formula & space group & case & functional & result \\
\hline
Cd2VTcO6 & P21/c & - & r²SCAN+U & volumetric mass density 7.05 g/cm³; energy above the lowest-energy combination of other phases 34 meV atom⁻¹ \\
monoclinic Ba1 F6 O1 V2 & No. 9 & - & r2SCAN & volume per atom 13.1 Å3/atom \\
LiMo3AsS5 & Cm & - & r2SCAN & volume per atom 20.0 Å3/atom \\
LiBeN & Pnma & - & HSE06 & theoretical minimum vertical gap between the valence and conduction bands 2.97 eV \\
trigonal As1 Na1 O6 W1 & No. 149 & - & r2SCAN & magnetic moment per atom 0.00 μB per atom \\
RbMoF3 & I4/mmm & - & PBE & volumetric mass density 4.12 g/cm³; energy above the lowest-energy combination of other phases 521 meV atom⁻¹; crystal binding energy relative to isolated atoms 4.01 eV atom⁻¹; density of states at the Fermi level 0.14 per eV per atom \\
hexagonal La3 N5 W1 & No. 186 & - & r2SCAN & volumetric mass density 7.49 g/cm³; energy above the lowest-energy combination of other phases 161 meV atom⁻¹; crystal binding energy relative to isolated atoms 6.13 eV atom⁻¹ \\
CsTcBr3 & Pm-3m & - & HSE06 & volume per atom 34.3 Å3/atom \\
tetragonal Br1 I1 Mg1 & No. 98 & - & r2SCAN & volume per atom 43.6 Å3/atom \\
orthorhombic Co1 O4 V1 & No. 63 & element: Li & r²SCAN+U & average lithium insertion voltage 4.08 V; gravimetric capacity when filled with Li 148 mAh/g \\
MgZnO2 & P4/mmm & - & r2SCAN & heat of formation -2.26 eV atom⁻¹ \\
hexagonal Cu2 Na2 S1 Se1 & No. 187 & - & r2SCAN & magnetic moment per atom 0.00 μB per atom \\
tetragonal Bi1 I4 O4 Y3 & No. 99 & - & r²SCAN+rVV10 & volumetric mass density 6.09 g/cm³; crystal binding energy relative to isolated atoms 5.28 eV atom⁻¹ \\
monoclinic Li3 Rb1 S4 Ti1 & No. 3 & - & r²SCANh & magnetic moment per atom 0.00 μB per atom \\
monoclinic Al1 Na5 O8 Si2 & No. 5 & - & HSE06 & theoretical minimum vertical gap between the valence and conduction bands 5.30 eV \\
cubic Ag1 Cs2 I6 In1 & No. 225 & - & HSE06 & theoretical band gap 0.17 eV \\